We ran PBEsol, harmonic on Ag1 Bi2 Na1 S4 (No. 5) and found that its highest phonon frequency calculated with PBEsol is 265 cm-1, its most negative imaginary-mode wavenumber calculated with the PBEsol functional (0 if none) is 0 cm-1, its PBEsol frequency of the lowest zone-center optical mode (imaginary given as negative) is 34 cm-1, its Ag-projected mean phonon frequency from PBEsol is 70 cm-1, its PBEsol rms displacement of Ag along one axis at 298 K is 0.133 Å and its PBEsol rms displacement of Ag along one axis at 0 K is 0.0494 Å.

We ran r²SCAN on ordered Sc0.25Al0.75N (No. 31) and found that its density ρ is 3.35 g/cc, its E_hull (compound itself excluded from the hull) is 111 meV atom⁻¹ and its crystal binding energy relative to isolated atoms is 5.91 eV/atom.